DFT results

| crystal | space group | system | method | remark | result |
|---|---|---|---|---|---|
| gas-phase DEA reaction SnF3I + e⁻ → SnF3⁻ + I | - | - | ωB97M-V//ωB97X-D3(BJ) | not checked against measurements | thermochemical threshold energy at 0 K -1.75 eV |
| cobalt disilicide (CoSi2) | - | close-packed B-type step (triangular microfacet) on the (111) surface, fluorite structure, unreconstructed, terrace ending in a whole Si-Co-Si layer, one layer high, from the vicinal (331) surface with terraces 7.6 Å wide, lowest-energy edge termination in PBEsol at midway chemical potentials, whose least coordinated atom is Co with 6 neighbours, stoichiometric, mean over the Si atoms with 7 neighbours within 2.76 Å | DFT (PBEsol) | - | outward displacement from the bulk site (normal to the vicinal surface) -0.06 Å; mean change in its bond lengths from the bulk -0.8 % |
| iridium (Ir) | Fm-3m | free-standing [100] nanowire (d = 1 nm), 21-atom repeat unit, axial transport at 300 K, atomic-sphere projection | DFT (r2SCAN) | - | share of the ballistic conductance (on the undercoordinated atoms) 87.0 % |
| ZnEt2 adsorbed on bare θ-TaN(0001), ending in Ta | - | associative (non-dissociative) adsorption at 1.12 nm⁻² | r2SCAN+rVV10 | this method missed its lab check; the surface is metastable, as it has a lower form; at best metastable, as a reacted form is lower in r2SCAN+rVV10 | adsorption energy (negative if bound) -2.40 eV |
| SiOH* → OH* + Si* step on the Si-terminated Mo3Si(110) slab | - | - | rev-vdW-DF2 | not checked against measurements | reaction energy (each species adsorbed separately) 0.01 eV |
| Sc5Re2C7 | Cmmm | r2SCAN-optimized geometry with lattice parameters c < a < b | DFT (PBEsol) | - | ballistic conductance per area (across the (111) plane) 0.287 ×10¹⁵ S/m² |
| clean Cu(111) surface | - | intact adsorbed CH3I, adsorbed at an areal density of 1.14/nm² | r2SCAN on r2SCAN+rVV10 geometries | - | work function with the adsorbate 3.84 eV |
| free-standing Hf0.5Zr0.5O2 slab (parent phase: monoclinic P21/c, orientation: (101), cation layers: 7) | - | Hf/Zr/Hf/Zr plane sequence, bare faces | HSE06 on r2SCAN+rVV10 geometries | this method missed its lab check; the k-mesh can miss a band edge | ionisation energy (from the bulk band edge, mean of both faces) 6.95 eV |